First-principles data

| Compound | Space group | System | Functional | Remark | Local magnetic moment on Be in the transition state [μ_B] | Saddle-point relaxation volume [Å³] | Nearest beryllium-nitrogen distance at the transition state [Å] | Nearest beryllium-vanadium distance at the transition state [Å] |
|---|---|---|---|---|---|---|---|---|
| VN | P-6m2 | Be migration by the vacancy mechanism, on V's site, paired with a vacancy of V | r2SCAN | a structure wasn't relaxed in its final electronic state | 0 | -0.8 | 1.91 | 2.37 |